Simulation summary

When the band of the rock of GeH3 bonded to Ge (2 modes per cell) at the reacting site before the step GeH3* → GeH* + H2(g) (at two bonded surface atoms (Ge-GeH3 and Ge-H)) on Si(110) covered with hydrogen except at the reacting site (in-plane cell area of 1.3 nm²) is calculated with r2SCAN+rVV10, the lowest harmonic frequency in the band is 466 cm⁻¹ and the upper end of the band's harmonic frequency range is 477 cm⁻¹.
When an ordered monolayer of the alcohol C12H26O (R-OH → RO* + ½ H2, R = dodecyl) on bare Ru(0001) surface (1-molecule cell, 3.97 molecules/nm²) is calculated with rev-vdW-DF2 (remark: this kind of calculation missed its lab check; such tilts were far too large), the chain tilt θt away from the perpendicular to the surface is 46 degrees.
We ran rev-vdW-DF2//r2SCAN+rVV10 on the reaction MoCl5 → MoCl4* + Cl* at a full inhibitor layer of diethyl disulfide (bound by Et2S2 → 2 C2H5S*; 2.7 per nm²), less one molecule per cell, on clean W(110) surface (A = 1.48 nm² per cell) (remark: not checked against measurements; from a constrained structure, not a true saddle; the inhibitors move aside, over an unknown barrier) and found that its transition-state energy relative to the separated reactants is -5.74 eV, its reaction barrier from the adsorbed state is 0.46 eV and its ΔETS, inhibited minus uninhibited surface, each at its best site is 0.40 eV.
We ran RPBE//rev-vdW-DF2 on Co/Si-terminated CoSi₂(110) with adsorbed CH₂CHCH (remark: the same calculation in rev-vdW-DF2 missed its lab check) and found that its formation energy referenced to gas-phase CH₄ and H₂ is 3.25 eV.
When the band of the bend of OH bonded to two Al and Hf (the lower in wavenumber of 2 such; 2 modes per cell) at the reacting site after the step O-H* + HfCl4 → O-HfCl3* + HCl on α-Al₂O₃(0001) (hydroxylated, bridging OH: 15.3 nm⁻²) (in-plane cell area of 1.4 nm²) is calculated with r2SCAN+rVV10 (remark: such values missed their lab check in r2SCAN+rVV10; the product may have lower forms), the intensity-weighted band centre (harmonic) is 869 cm⁻¹ and the harmonic vibrational frequency upon H-to-D isotopic substitution is 680 cm⁻¹.
When interstitial O near the Si₄O₅N₂/Si(001) interface (5.0 Å into the amorphous Si4O5N2 from interface 2, bonded to 1 N + 1 Si at charge 0, bonded to 2 Si at charge -2, Fermi level at the VBM of Si, against O2 molecules) is calculated with DFT-HSE06 (remark: one site in one model; its depth differs with its charge; not checked against measurements), the formation energy (q = -2) is 1.10 eV.
When gaseous TiEtCl2 (name: dichloro(ethyl)titanium) is calculated with ωB97M-V without VV10//ωB97X-D3(BJ), the μ_tot is 3.23 D.
When the exchange reaction ZrF₄(g) + Al(CH₃)₃(g) → Zr(CH₃)F₃(g) + Al(CH₃)₂F(g) is calculated with ωB97X-D3(BJ), the entropy of reaction at 298 K and 1 bar is 24.2 J/(mol K) and the ΔZPE_rxn is -1.0 kJ mol⁻¹.
We ran harmonic transition-state theory on optB88-vdW//rev-vdW-DF2 on the Si(CH₃)₃(OH)* fragmentation step giving Si(CH₃)₃* + OH* on an Mo(110) slab (remark: the same calculation in rev-vdW-DF2 missed its lab check on barriers) and found that its log10(kf/s⁻¹) at 200 °C is 4.7, its log10(kf/s⁻¹) at 300 °C is 5.8, its log10(kf/s⁻¹) at 400 °C is 6.5, its log10 of the reverse rate constant in s⁻¹ at 300 °C, per site at unit coverages is 1.9 and its base-10 logarithm of the reactive sticking coefficient at 300 °C is -1.8.
We ran DFT-HSE06 on a substitutional Au impurity at the Ga site (AuGa) in GaP (total magnetic moment 3 μB for q = +1 and 2 μB for q = 0) (remark: the spin is unsure; such values missed their lab check) and found that its emission FWHM at 0 K for electron capture in charge state +1 is 0.13 eV.
We ran HSE06-D3(BJ)//r2SCAN+rVV10 on the reaction Mg* + ZrCl4(g) → [1 Zr in Mg's place, with 2 Cl adsorbed]* + MgCl2(g) at a top Mg atom (originally bonded to 5 O) on clean MgO(100) (surface area of 1.41 nm² per cell) (remark: not checked against measurements) and found that its energy of reaction for the conversion is -1.39 eV.
We ran rev-vdW-DF2//r2SCAN+rVV10 on the reaction [C2H3O2]* + Mo(C6H6)2 → [C2H3O2]Mo(C6H6)* + C6H6 at a full inhibitor layer of acetic acid (bound by AcOH → C2H3O2* + ½ H2; 5.6 per nm²), less one molecule per cell, on bare TiN(100) (1.78 nm² cell) (remark: not checked against measurements; a structure isn't fully relaxed) and found that its reaction energy to the fully separated products, referenced to the separated reactants is -0.67 eV.
When a C atom (bonded to H and 2 C; one of 2 alike) of gaseous bis(acetylacetonato)platinum (Pt(acac)2) (molecule in vacuo) is calculated with r2SCAN ΔSCF on r2SCAN+rVV10 geometries (remark: its lab check passed, but lacked some of these elements), the C 1s binding energy (referenced to the vacuum level, calibrated to one measured line) is 289.57 eV, the C 1s binding energy shift relative to C bonded to 4 H in gas-phase CH₄ is -1.27 eV, the initial-state component of the C 1s binding energy shift with respect to C coordinated by 4 H atoms in gaseous CH₄ is 0.34 eV and the screening contribution to the C 1s binding energy shift with respect to C bound to 4 H atoms in gaseous CH₄ is -1.61 eV.
When an interstitial C atom (Cᵢ) in monoclinic HfO₂ (space group No. 14) (net magnetization 1 μB (q = +3), 0 μB (q = +2), metastable geometry for q = +2) is calculated with DFT-HSE06 (remark: one charge is never the lowest (negative U)), the transition level ε(+3/+2) measured from the VBM is 2.38 eV and the transition level ε(+3/+2) measured down from the CBM is 3.34 eV.
When interstitial oxygen in low-density amorphous InGaZnO₄ (4.75 g/cm³) (at a site where it rests at charge 0 as a peroxide ion, with O bonded to Ga at 1.91 Å, In at 2.21 Å, and O bonded to Zn at 2.06 Å, In at 2.22 Å, Fermi level at the conduction band minimum, against ½O2) is calculated with DD-PBE0 (remark: a learned potential made the glass; not checked against measurements, and a related check on crystals missed; a single hole may be bound too weakly; one site in one model; a lower form of another sort isn't counted), the defect formation energy, q = -1 is -0.63 eV.
When a surface Cu atom (bonded to 9 Cu, and to O of the adsorbate; 0.1 Å above the adsorbate-free surface's top heavy atom) beside intact adsorbed EtCOOH on clean Cu(111) surface (adsorbed at an areal density of 1.14/nm²) is calculated with PBEsol ΔSCF on r2SCAN+rVV10 geometries (remark: its lab check passed, but had no case like this), the binding energy of the Cu 2p3/2 photoemission line (zero at the Fermi level, calibrated using one measured line) is 932.48 eV and the Cu 2p3/2 BE shift from the substrate signal is -0.33 eV.
When self-trapped holes (a peroxide at charge +2) in amorphous In-Zn oxide (In:Zn = 1:5) (on atoms within a few Å of an O site at the top of the valence band, originally bonded to Zn at 1.89 Å, Zn at 1.91 Å, Zn at 1.93 Å) is calculated with HISS (remark: a learned potential made the glass; not checked against measurements, and a related check on crystals missed; one site in one model), the transition level ε(+2/0) measured down from the CBM is 2.15 eV and the transition level ε(+2/0) measured from the VBM is 0.77 eV.
We ran r2SCAN on r2SCAN+rVV10 geometries on an unsupported (100) nanosheet comprising 6 cationic layers of orthorhombic Pca21-ZrO₂ (polar axis [001], HCl-covered surfaces (1 HCl/26 Å² each)) (remark: not checked against measurements) and found that its surface formation energy (mean of both faces, relative to the crystal and free HCl at 0 K) is 0.57 J/m², its energy above the monoclinic bulk (space group P21/c), with HCl referenced to the free molecule at 0 K is 203.4 meV per cation, its bulk energy of the parent phase with respect to monoclinic P21/c bulk is 50.0 meV per cation and its integral adsorption energy per HCl, starting from the uncovered film (negative for exothermic uptake) is -1.497 eV.
We ran r2SCAN-D4//ωB97X-D3(BJ) on the electron-induced loss of a singly charged chlorine cation from gas-phase NbFCl₄ leaving neutral NbFCl₃ and 2 free electrons (remark: not checked against measurements) and found that its thermochemical threshold at 0 K is 16.35 eV.
When Al replacing Si at the (110) twin boundary in NiSi with the MnP structure (1 solute atom per 0.68 nm²) is calculated with DFT-PBEsol (remark: not checked against measurements; the fracture surfaces are metastable), the change in ideal work of separation per segregant atom, Rice-Wang thermodynamic model, segregant at its most favourable site on either fracture surface (negative if embrittling) is 0.25 eV.
We ran r2SCAN-D4//ωB97X-D3(BJ) on gaseous HfF2 (name: hafnium difluoride) (remark: not checked against measurements; the spin-orbit correction may lower a closed shell slightly too much) and found that its vertical ionization potential is 7.84 eV, its adiabatic ionization energy (AIE) is 7.48 eV, its vertical electron affinity EA_v is 0.82 eV and its AEA is 0.85 eV.
We ran PBE0-D3(BJ)//ωB97X-D3(BJ) on the reaction PbS(g) → Pb(g) + S(g) (remark: not checked against measurements; an atom's spin-orbit lowering may be too small) and found that its bond dissociation energy at 0 K is 3.80 eV.
We ran r2SCAN+rVV10//rev-vdW-DF2 on SiH₃ transfer from adsorbed cyclo[C(CH₂CH₃)(SiH₃)CHCHCHCH] to the Ru/Si-terminated (110) surface of CsCl-type RuSi to leave adsorbed EtCp (remark: not checked against measurements) and found that its reaction energy E_rxn, non-interacting separate adsorbates is 0.00 eV.
We ran LC-ωPBE-D3(BJ)/SMD//B3LYP-D4 with no outer waters on the ligand exchange reaction [Bi(H₂O)₈]³⁺ + C₆H₄N₃⁻ → [Bi(C₆H₅N₃)(OH)(H₂O)₆]²⁺ + H₂O in water (ligand, in any protonation state: benzotriazole) (remark: the same calculation in ωB97M-V/SMD missed its lab check; the method's mean absolute error on like measurements is 8.8 log units) and found that its decadic logarithm of the complexation constant at 25 °C is 10.8.
We ran DFT-r2SCAN on an O atom (bonded to 3 Ga; 2.86 Å from the defect) at interstitial H (charge -1; as a hydroxyl; nearest metals Zn at 2.5 Å, Ga at 2.6 Å, In at 2.8 Å, In at 2.9 Å and In at 3.0 Å) in amorphous multicomponent oxide with In, Ga and Zn cations in a mole ratio of 2:3:1 (remark: such values missed their lab check; a learned potential made the glass; metals trap two of the electrons, and in HSE06 such forms are almost never as stable as charge +1; includes a lasting rearrangement of the glass) and found that its NQCC C_Q for ¹⁷O is 5.35 MHz and its η (EFG) is 0.02.
When a near-interface N dangling bond back-bonded to two Si for Si₃N₄ on Si(001) (0.1 Å into the amorphous Si3N4 from interface 1, total charge 0, reaction: N• + H2 → N-H + H) is calculated with DFT-r2SCAN (remark: one path at one site in one model; the released atom ends up bonded, not free; a carrier stays in the bands, so the reacting atoms have another charge; not checked against measurements), the forward barrier height is 0.58 eV, the reverse barrier is 1.34 eV and the reaction energy ΔEr (EFS − EIS) is -0.76 eV.
We ran PBE0-D3(BJ) on gaseous SiF3(SMe) and found that its r(Si-F) between the central atom and the ligand is 1.572 Å, its r(Si-S) between the central atom and the ligand is 2.080 Å, its q(Si) of the central atom, IAO is 1.81 e and its Bader partial charge on the Si centre is 3.19 e.
When the gas-phase dissociative electron attachment e⁻ + Zr(NMe2)(OH) → Zr(OH) + NMe2⁻ is calculated with CCSD(T)//ωB97X-D3(BJ) (remark: not checked against measurements; a ground state's spin is unsure), the thermochemical threshold at 0 K is 3.22 eV.
When H₃PO₄-assisted hydrolysis of the Si–O bond in the silicon oxynitride cluster model Si(NH₂)₃-OSiH₃ in aqueous solution (plus 3 explicit H2O, etchant conc. 1 M, proceeding associatively on a path other than the lowest found) is calculated with ωB97M-V/C-PCM//B3LYP-D4 (remark: this method missed its lab check), the activation free energy at 25 °C (largest rise from the reactants or any earlier minimum) is 110.6 kJ mol⁻¹.
When the splitting of In(OH)₂(H₂O)-OIn(OH)₂(H₂O) (model cluster for In₂O₃) at its In–O bond by aqueous HF with two etchant molecules taking part (pathway with the new ligand coordinating to the metal first, 3 additional explicit waters, preformed etchant complex at 1 mol/L) is calculated with ωB97M-V/C-PCM//B3LYP-D4 (remark: this method missed its lab check; the metal has fewer neighbors than in many solids, so may react far more easily than its film; the metal may hold too few waters; ωB97M-V's barriers on metals are below measured ones; forms with a further bridge, which can be much lower, were left out), the activation free energy at 25 °C (largest rise from the reactants or any earlier minimum) is 45.7 kJ mol⁻¹ and the base-10 logarithm of the per-bond Eyring rate in s⁻¹ at 25 °C and a pre-associated etchant concentration of 1 mol L⁻¹ is 4.8.
We ran scalar-relativistic r2SCAN on the Ar–Kr pair (neutral atoms, isolated) (lowest-energy spin-unrestricted solution found) and found that its mean-square total spin ⟨S²⟩ at a distance of 3 Å is 0.00, its mean-square total spin ⟨S²⟩ at a distance of 3.25 Å is 0.00 and its mean-square total spin ⟨S²⟩ at a distance of 3.5 Å is 0.00.
When the Ge–Bi pair (neutral atoms, isolated) (vs. Ecm, classical scattering on the repulsive part of V(r), lowest state found) is calculated with scalar-relativistic ωB97M-V (remark: not checked against measurements), the cross section for momentum transfer at an energy of 100 eV is 4.99 Å², the cross section for momentum transfer at an energy of 300 eV is 3.25 Å², the cross section for momentum transfer at an energy of 1000 eV is 1.86 Å² and the cross section for momentum transfer at an energy of 3000 eV is 1.02 Å².